First-principles data

Task: estimate the r2SCAN meta-GGA result for rock-salt hafnium mononitride in Fm-3m (r2SCAN lattice parameters and atomic positions).
Answer: Fermi velocity averaged over the Fermi surface 11.7 ×10⁵ m/s

Task: estimate the r²SCAN on r²SCAN+rVV10 geometries result for intact adsorbed O2 on Ru(0001)-(2×2) with 0.25 ML of O in hcp sites (θ = 0.99 nm⁻²) (remark: at best metastable, as a reacted form is lower).
Answer: WF after adsorption 5.58 eV

Task: estimate the r²SCAN+rVV10 result for Ga0.75Sc0.25N (wurtzite, compensated vacancies, cation sites 4.17% vacant, N sites 4.17% vacant) (stress-free, Ga34Sc12N46 SQS supercell, one configuration, monodomain).
Answer: frozen-ion piezoelectric stress coefficient e33 -0.81 C m⁻², internal-strain contribution to the piezoelectric constant e33 1.62 C m⁻² and clamped-ion elastic stiffness constant c33 366 GPa

Task: estimate the r²SCAN ΔSCF on r²SCAN+rVV10 geometries result for a Zr atom (in C8H23N4Zr; bonded to H and 4 N, and to 2 W of the surface) of reacted Zr(NMe2)4 (split into C8H23N4Zr (on W) and H (on W)) on bare W(110) (coverage 0.88 per nm²) (remark: not checked against measurements; other products may be lower; less sure for a transition metal in a compound).
Answer: core-level Zr 3d5/2 binding-energy shift (relative to Zr bonded to 4 N in gaseous Zr(NMe2)4, after adding the adsorbate-free surface's work function) -0.24 eV, initial-state part of the Zr 3d5/2 shift (relative to Zr bonded to 4 N in gaseous Zr(NMe2)4, after adding the adsorbate-free surface's work function) 2.55 eV and final-state (screening) part of the Zr 3d5/2 shift (relative to Zr bonded to 4 N in gaseous Zr(NMe2)4, after adding the adsorbate-free surface's work function) -2.79 eV